Computed values

transition-state theory on rev-vdW-DF2//r²SCAN+rVV10 (no better than guessing on published processes) run on bare W(110) versus amorphous Si3N4 with 4.3 NH2 and 4.3 NH per nm², initial uptake of Mo(CO)6 after the inhibitor 1-hexyne (100 Pa; a layer with a one-molecule gap in each cell wherever it stays), precursor at 10 Pa (remark: this method missed its lab check on sticking probabilities; first steps on ideal surfaces, not a film's selectivity; one patch of a glass that a learned potential made; the slab has a lower form; this approach missed its lab check on selectivity; uptake on W(110) is rough) finished: orders of magnitude by which uptake on W(110) is faster than on Si3N4 at 150 °C = -14.1, orders of magnitude by which uptake on W(110) is faster than on Si3N4 at 250 °C = -11.9, orders of magnitude by which uptake on W(110) is faster than on Si3N4 at 350 °C = -10.3